crystal  case  theory  remark  Br 3d5/2 binding energy (referenced to the vacuum level of the adsorbate-free surface, calibrated to one measured line) [eV]
clean α-Al2O3(0001)  Br atom (bonded to Al of the surface) of reacted HBr (split into Br (on Al) and H (on O)), coverage 0.73 per nm²  r²SCAN ΔSCF on r²SCAN+rVV10 geometries  its lab check passed, but had no case like this; other products may be lower  73.92